DFT results

| formula | symmetry | functional | result |
|---|---|---|---|
| monoclinic La₄Ni₂N (lanthanum nickel nitride) | C2/m | r2SCAN | mean Bader charge (La) 1.12 e; mean Bader charge (Ni) -1.35 e; mean Bader charge (N) -1.79 e |
| trigonal LiMn₂ZrSe₆ (lithium manganese zirconium selenide) | P-3m1 | r2SCAN+rVV10 | mean Bader charge (Li) 0.89 e; mean Bader charge (Mn) 1.18 e; mean Bader charge (Zr) 1.99 e; mean Bader charge (Se) -0.87 e |
| CuIn2SeS3 | P1 | r2SCAN | mean Bader charge (Cu) 0.63 e; mean Bader charge (In) 1.26 e; mean Bader charge (Se) -0.63 e; mean Bader charge (S) -0.84 e |
| monoclinic Fr₅KBr₆ (francium potassium bromide) | C2/m | r2SCAN+rVV10 | mean Bader charge (Fr) 0.84 e; mean Bader charge (K) 0.86 e; mean Bader charge (Br) -0.84 e |
| orthorhombic Sc₂GaSb (scandium gallium antimonide) | Cmcm | r2SCAN | mean Bader charge (Sc) 1.54 e; mean Bader charge (Ga) -1.43 e; mean Bader charge (Sb) -1.65 e |
| cubic Laves phase ZrNi₂ | - | r2SCAN | mean Bader charge (Zr) 1.43 e; mean Bader charge (Ni) -0.72 e |
| BiCuOTe | P4/nmm | r2SCAN | mean Bader charge (Bi) 1.68 e; mean Bader charge (Cu) 0.24 e; mean Bader charge (O) -1.23 e; mean Bader charge (Te) -0.68 e |
| monoclinic Y₂Mn₄Co₃C₃ (yttrium manganese cobalt carbide) | C2/c | r2SCAN | mean Bader charge (Y) 1.69 e; mean Bader charge (Mn) 0.72 e; mean Bader charge (Co) -0.59 e; mean Bader charge (C) -1.49 e |
| Na2CeGeSe4 | P2/m | r2SCAN+rVV10 | mean Bader charge (Na) 0.85 e; mean Bader charge (Ce) 1.83 e; mean Bader charge (Ge) 0.79 e; mean Bader charge (Se) -1.08 e |
| cubic WFeSi (tungsten iron silicide) | F-43m | r2SCAN | mean Bader charge (W) 0.81 e; mean Bader charge (Fe) -0.74 e; mean Bader charge (Si) -0.07 e |
| orthorhombic cesium tribromide | Pnma | r2SCAN+rVV10 | mean Bader charge (Cs) 0.85 e; mean Bader charge (Br) -0.28 e |
| orthorhombic NdCr₂B₆ (neodymium chromium boride) | Immm | r2SCAN | mean Bader charge (Nd) 1.54 e; mean Bader charge (Cr) 0.96 e; mean Bader charge (B) -0.58 e |
| hexagonal Sr-Ti-Sn compound SrTiSn₃ | P6₃/mmc | r2SCAN | mean Bader charge (Sr) 1.37 e; mean Bader charge (Ti) 1.08 e; mean Bader charge (Sn) -0.82 e |
| monoclinic Hf₂ON₂ | C2/c | r2SCAN | mean Bader charge (Hf) 2.51 e; mean Bader charge (O) -1.42 e; mean Bader charge (N) -1.80 e |
| orthorhombic La-Pd-Pt compound La₂PdPt₂ | Immm | r2SCAN | mean Bader charge (La) 1.55 e; mean Bader charge (Pd) -0.62 e; mean Bader charge (Pt) -1.24 e |
| tetragonal Gd-In compound Gd₅In₃ | I4/mcm | r2SCAN | mean Bader charge (Gd) 1.11 e; mean Bader charge (In) -1.85 e |